{"compound": "Ba2RuTaO6", "space_group": "P4/mmm", "method": "SevenNet-l3i5 (machine-learned potential)", "lowest optical phonon at the zone centre (negative if imaginary) [cm⁻¹]": 87.04}
{"compound": "rhombohedral Pb₂SnTiO₆", "space_group": "R3m, No. 160", "method": "GGA-PBEsol", "lowest optical phonon at the zone centre (negative if imaginary) [cm⁻¹]": -101.0, "mean electronic relative permittivity": 6.755, "long-wavelength refractive index (mean over directions)": 2.599, "birefringence (extraordinary less ordinary index)": -0.032}